DFT results

| Crystal | Symmetry | Case | Theory | Surface energy γ [J/m^2] |
|---|---|---|---|---|
| YReB₄ | Pbam, #55 | (110) slab | r2SCAN meta-GGA | 2.6 |
| Sc5SiSb4 | Cmcm | (111) surface | r2SCAN meta-GGA | 0.6 |